DFT results

DFT (r2SCAN) run on Rh self-diffusion in bulk fcc Rh (remark: this method missed its lab check) finished: migration barrier of the Rh vacancy = 1.89 eV, migration barrier of the Rh self-interstitial = 0.26 eV
RPBE run on Rh self-diffusion along the coincidence interface of Rh(111) with bcc Ta(110), matched at 6:5 surface cells, rotated by 19.5°, Ta strained by -0.4% and -2.4% (remark: the same calculation in r2SCAN missed its lab check; an idealized interface; metastable, as the host can rebuild around the defect) finished: migration barrier of the Rh vacancy (along [-101]) = 1.43 eV, migration barrier of the Rh vacancy (along [1-21]) = 1.44 eV